Calculated properties

W3MoS8 (Imm2), neutral S vacancy (site 2 of 4), 24-atom cell, from the pure elements
functional: PET-OMAD-S+D3(BJ) (machine-learned potential)
E_form: 3.68 eV